Computed values

A Cd_Pd center in PdCoY₂C in P4/mmm (1 out of 6) was studied in r2SCAN, where its DOS near EF (about ±0.4 eV) equals 0.452 states/eV per atom.

Cr15Ge in Pm-3m was studied in MS-PBEl (remark: doubtful), where its DOS near EF (about ±0.4 eV) equals 0.350 states/eV per atom, its spin polarization near the Fermi level equals -43.61 % and its maximum atom-resolved spin moment equals 2.198 μB.

Within PBEsol, a neutral V_Si center in CuNiYSi₂ in I4̄m2 (periodic cell with 25 atoms) is found to have a DOS near EF (about ±0.4 eV) of 0.487 states/eV per atom.

A Sb_Ge center (8-fold site) in Rh₄ScLa₂Ge₃ in C222 (1 out of 9) was studied in PBEsol, where its DOS near EF (about ±0.4 eV) equals 0.588 states/eV per atom.

Within HSE06, a neutral Gaᵢ center in Ga₂AuSe₄ in P4̄2m (periodic cell with 28 atoms) is found to have a DOS near EF (about ±0.4 eV) of 0.206 states/eV per atom.

Al substituting for In (site 2 of 2) in Mg12RhIn3 in P4/mmm (16.7% Al) was studied in r²SCAN+rVV10, where its DOS near EF (about ±0.4 eV) equals 0.412 states/eV per atom.

Within HISS, Ir₂Mg₂Si in P4/mbm is found to have a DOS near EF (about ±0.4 eV) of 0.276 states/eV per atom.

Within HSE06, a neutral V_Ge center (site 2 of 3) in Nb₄Ti₄Si₅Ge₃ in Pm (periodic cell with 32 atoms) is found to have a DOS near EF (about ±0.4 eV) of 0.470 states/eV per atom.

Within HSE03, a neutral V_N center (site 6 of 6) in NbTi₃Zr₂N₆ in Pmm2 (periodic cell with 48 atoms) is found to have a DOS near EF (about ±0.4 eV) of 0.357 states/eV per atom.

Pd₂Ti in I4/mmm was studied in rVV10, where its DOS near EF (about ±0.4 eV) equals 0.656 states/eV per atom.

Cu substituting for Co (site 1 of 2) in MgCo in Fd-3m (1 in 12) was studied in TASK, where its DOS near EF (about ±0.4 eV) equals 0.719 states/eV per atom, its spin polarization near the Fermi level equals -56.43 %, its net spin magnetic moment per cell equals 17.34 μB and its maximum atom-resolved spin moment equals 1.889 μB.

A neutral C interstitial in Pd2AuAgSn4 in P-3m1 (32-atom cell) was studied in PBEsol, where its DOS near EF (about ±0.4 eV) equals 0.379 states/eV per atom.

Sn substituting for In (site 1 of 4) in In4GaAlSb6 in C2 (8.33% Sn) was studied in PBEsol, where its DOS near EF (about ±0.4 eV) equals 0.408 states/eV per atom.

A Cd_Au center in yuanjiangite (SnAu) (1 out of 16) was studied in PBEsol (remark: doubtful), where its DOS near EF (about ±0.4 eV) equals 0.337 states/eV per atom.

Ni₆RhFe in P6̄m2 was studied in r2SCAN, where its DOS near EF (about ±0.4 eV) equals 0.946 states/eV per atom, its spin polarization near the Fermi level equals -65.46 % and its maximum atom-resolved spin moment equals 3.248 μB.

Within optB88-vdW, an Au_Zn center in Zn₂HfMg in Fm3̄m (1 out of 16) is found to have a DOS near EF (about ±0.4 eV) of 0.330 states/eV per atom.

Within rev-vdW-DF2, a Hf_Zr center in AlZr₂Sc in P4/mmm (dopant: Hf, 12.5%) is found to have a DOS near EF (about ±0.4 eV) of 0.957 states/eV per atom.

InAg₄ in I4/m was studied in LDA+SOC, where its DOS near EF (about ±0.4 eV) equals 0.284 states/eV per atom.

A neutral W_Y center in WYO₄ in Cmmm (periodic cell with 24 atoms) was studied in r2SCAN, where its DOS near EF (about ±0.4 eV) equals 0.402 states/eV per atom.

Sc substituting for Ta (site 3 of 3) in Ta5W3 in P4/mmm (1 in 20) was studied in HSE06, where its DOS near EF (about ±0.4 eV) equals 0.790 states/eV per atom.

A Hf_Ti center (site 4 of 4) in Ti₈CN₄ in P4̄m2 (1 out of 16) was studied in r²SCAN+SOC, where its DOS near EF (about ±0.4 eV) equals 0.498 states/eV per atom.

Within HISS, a neutral Nb_Ta center in Nb₇Ta in I4/mmm (periodic cell with 32 atoms) is found to have a DOS near EF (about ±0.4 eV) of 1.167 states/eV per atom.

Within PBEsol, a neutral Zrᵢ center in Zr₄As₃ in I4̄3d (periodic cell with 28 atoms) is found to have a DOS near EF (about ±0.4 eV) of 0.585 states/eV per atom.

Within HSE06, Ni substituting for Pd (next to 4 Pd and 8 V) in V2Pd3 in I4/mmm (1 in 15) is found to have a DOS near EF (about ±0.4 eV) of 0.677 states/eV per atom.

Within PBEsol, Au₂Pd₂Ni₃La₂ in Fmm2 is found to have a DOS near EF (about ±0.4 eV) of 0.630 states/eV per atom.

Within PBEsol, a neutral V_Ir center (site 1 of 3) in Zn₆AuIr₅ in Immm (periodic cell with 24 atoms) is found to have a DOS near EF (about ±0.4 eV) of 0.564 states/eV per atom.

A neutral Bᵢ center in AlAg₇ in P1̄ (periodic cell with 24 atoms) was studied in r2SCAN, where its DOS near EF (about ±0.4 eV) equals 0.246 states/eV per atom.

Hf3Zr5O4 in Imm2 was studied in r2SCAN, where its DOS near EF (about ±0.4 eV) equals 0.480 states/eV per atom and its ΔE_mix vs. P42/mnm Zr₂O and P42/mnm Hf₂O equals 0.712 meV per atom.

Within r2SCAN, AlNi₄La₂P₃ in P4̄m2 is found to have a DOS near EF (about ±0.4 eV) of 0.540 states/eV per atom.

Within SCAN+rVV10, a neutral Mg_Ba center in AlMg₃Ba₂ in R3̄m (periodic cell with 24 atoms) is found to have a DOS near EF (about ±0.4 eV) of 0.719 states/eV per atom.

Within r2SCAN, Hf3Ti5C2N4 in P1 is found to have a DOS near EF (about ±0.4 eV) of 0.339 states/eV per atom.

A neutral Zr-on-W antisite in ZrTiW2Si8 in C222 (24-atom cell) was studied in r2SCAN, where its DOS near EF (about ±0.4 eV) equals 0.293 states/eV per atom.